formula  symmetry  system  method  result
V3Al2N  P4132  -  DFT (r2SCAN)  V–N nearest-neighbor distance 2.06 angstrom; minimum Al–Al interatomic distance 2.44 angstrom
CaMg6MnO8  P4/mmm  -  hybrid DFT (HSE06)  largest magnitude of the magnetisation integrated over one Mn-centred atomic sphere 4.13 μB
LaNiN  P42/mmc  -  DFT (r2SCAN)  La-site V_zz -13.0 ×10²¹ V/m²; EFG asymmetry (La) 0.00; abs(C_Q) for La 64.8 MHz; highest-frequency La NQR line 13.9 MHz; Ni-site V_zz -4.95 ×10²¹ V/m²; EFG asymmetry (Ni) 0.29
BaIrBi2  Cmcm  -  r2SCAN+rVV10  number of electrons in occupied 5p states per Ba atom 6.0; Ba 5p-band center vs. E_F (occupied states) -13.94 eV; number of electrons in occupied 5d states per Ir atom 8.3; Ir 5d-band center vs. E_F (occupied states) -2.43 eV; number of electrons in occupied 6s states per Bi atom 1.8; Bi 6s-band center vs. E_F (occupied states) -11.23 eV
NaBC6H3F5  P21  -  r2SCAN+rVV10  average net Bader charge per Na atom 0.89 e; average net Bader charge per B atom 1.86 e; average net Bader charge per C atom 0.43 e; average net Bader charge per H atom -0.65 e; average net Bader charge per F atom -0.68 e
VNiZn  I4mm  -  DFT (r2SCAN)  Im ε_inter at ħω = 3 eV 18; Im ε_inter at ħω = 5 eV 7.1
ordered Cs0.5Na0.5BH4  R-3m  -  DFT (r2SCAN)  density-of-states mass of conduction electrons 0.82 m_0; N_C (300 K) 1.9e+19 cm⁻³; energy of the next conduction band above the lowest one 0.96 eV; hole effective mass m_h* 4.4 m_0; valence-band density-of-states effective mass 17 m_0; effective density of states in the valence band at 300 K 1.8e+21 cm⁻³
Ra5IrBr5  C2/m  193Ir nuclear gamma resonance (NGR) spectrum  r2SCAN+rVV10  isomeric shift of iridium referred to Ir metal 2.35 mm/s
Rb2Fe2Br7  P1  -  r2SCAN+U+rVV10  enthalpy of formation -1.2 eV per atom
Cs8H5F3  R-3m  -  r2SCAN+rVV10  enthalpy of formation -1.3 eV per atom
ZrTiMn11  Cm  -  DFT (r2SCAN)  Zr 4d contribution to N(E_F) in states per eV per Zr atom 0.66; Ti 3d contribution to N(E_F) in states per eV per Ti atom 0.90; Mn 3d contribution to N(E_F) in states per eV per Mn atom 0.30
Zr4Co3Ni  Pmm2  -  DFT (r2SCAN)  number of electrons in occupied 4d states per Zr atom 3.1; Zr 4d-band center vs. E_F (occupied states) -2.21 eV; number of electrons in occupied 3d states per Co atom 7.9; Co 3d-band center vs. E_F (occupied states) -1.93 eV; number of electrons in occupied 3d states per Ni atom 8.8; Ni 3d-band center vs. E_F (occupied states) -2.24 eV
C8H18N2S  P-1  -  r2SCAN+rVV10 shifted to the HSE06 gap  energy at which direct absorption first reaches 1 per micrometre 3.95 eV; theoretical absorption onset energy minus bandgap 0.06 eV; energy at which direct absorption first reaches 10 per micrometre 4.00 eV; α_dir(589 nm) 0.00 per μm; ideal solar cell efficiency for a 0.5 μm thick absorber with direct absorption only 0.1 %
C17H23NO4  P1  -  hybrid DFT (HSE06)  theoretical E_gap 5.2 eV
V5IrPt4  P4/mmm  -  DFT (r2SCAN)  net magnetic moment μ 0.0 Bohr magnetons per atom
YHf4S8  R-3m  -  DFT (r2SCAN)  Hf–S nearest-neighbor distance 2.54 angstrom; Y–S nearest-neighbor distance 2.70 angstrom
Rb2NaNbSe4  Fddd  -  r2SCAN+rVV10  density-of-states mass of conduction electrons 1.7 m_0; N_C (300 K) 5.5e+19 cm⁻³; energy of the next conduction band above the lowest one 0.10 eV; hole effective mass m_h* 2.9 m_0; valence-band density-of-states effective mass 5.0 m_0; effective density of states in the valence band at 300 K 2.8e+20 cm⁻³
MgWRh2  P4/mmm  -  DFT (r2SCAN)  number of electrons in occupied 5d states per W atom 4.8; W 5d-band center vs. E_F (occupied states) -3.02 eV; number of electrons in occupied 4d states per Rh atom 8.4; Rh 4d-band center vs. E_F (occupied states) -2.81 eV
Zn3Te2Se  Cc  -  r2SCAN+rVV10  Se-site V_zz 1.65 ×10²¹ V/m²; EFG asymmetry (Se) 0.29
NiCr3(PO4)6  P1  -  hybrid DFT (HSE06)  theoretical minimum vertical gap between the valence and conduction bands 0.72 eV
SiSeS  Ima2  -  GW (G0W0 from r2SCAN)  theoretical E_gap 4.2 eV
ordered W0.5Mo0.5  P4/nmm  -  DFT (r2SCAN)  single-crystal elastic constant C11 521 GPa; single-crystal elastic constant C12 189 GPa; single-crystal elastic constant C13 183 GPa; single-crystal elastic constant C33 526 GPa; single-crystal elastic constant C44 128 GPa; single-crystal elastic constant C66 129 GPa
Ir2FeAl  P4/mmm  -  DFT (r2SCAN)  optical dielectric constant (real part, 633 nm) 13; ε_2 at 633 nm 30
Mg2CrPd8  C2/m  -  DFT (r2SCAN)  ω_p 2.72 eV; square root of the mean-square Fermi velocity 2.39 ×10⁵ m/s; ρλ 19.1 ×10⁻¹⁶ Ω m²; smallest principal plasma frequency 2.52 eV; highest plasma frequency ω_p in any direction 2.90 eV; ρ_0λ along the best axis 17.5 ×10⁻¹⁶ Ω m²